crystal  case  method  remark  bond length C-H [Å]  shortest bond length C-C [Å]  longest bond length C-C [Å]  shortest bond length C-W (to the surface) [Å]  longest bond length C-W (to the surface) [Å]  height above the adsorbate-free surface's top heavy atom [Å]
bare W(110)  C atom (in C10H10Hf; bonded to H and 2 C, and to 2 W of the surface; one of 2 alike) of reacted HfCp2Me2 (split into C10H10Hf (on W) and 2 × CH3 (on W)), coverage 0.88 per nm²  r2SCAN+rVV10  other products may be lower  1.16  1.47  1.49  2.32  2.40  2.0